Simulation summary

When the CH₃CCH/Mo(321) adsorption system is calculated with detailed balance with unit sticking on optB88-vdW//rev-vdW-DF2 (remark: the same calculation in rev-vdW-DF2 missed its lab check on binding energies), the log10 of the desorption rate constant in s⁻¹ at 200 °C is -20.3, the log10 of the desorption rate constant in s⁻¹ at 300 °C is -13.8 and the log10 of the desorption rate constant in s⁻¹ at 400 °C is -9.2.
When the BCl₃/Ru(0001) adsorption system is calculated with detailed balance with unit sticking on rev-vdW-DF2 (remark: this method missed its lab check on binding energies), the log10 of the desorption rate constant in s⁻¹ at 200 °C is -0.9, the log10 of the desorption rate constant in s⁻¹ at 300 °C is 2.0 and the log10 of the desorption rate constant in s⁻¹ at 400 °C is 4.1.
When HCN adsorbed on Rh(111) is calculated with detailed balance with unit sticking on optB88-vdW//rev-vdW-DF2 (remark: the same calculation in rev-vdW-DF2 missed its lab check on binding energies), the log10 of the desorption rate constant in s⁻¹ at 200 °C is 2.1, the log10 of the desorption rate constant in s⁻¹ at 300 °C is 4.7 and the log10 of the desorption rate constant in s⁻¹ at 400 °C is 6.4.
We ran detailed balance with unit sticking on r2SCAN+rVV10//rev-vdW-DF2 on SiH₂F₂ adspecies on the Si termination of tetragonal MoSi₂(112) (remark: the same calculation in rev-vdW-DF2 missed its lab check on binding energies) and found that its log10 of the desorption rate constant in s⁻¹ at 200 °C is 12.7, its log10 of the desorption rate constant in s⁻¹ at 300 °C is 13.0 and its log10 of the desorption rate constant in s⁻¹ at 400 °C is 13.2.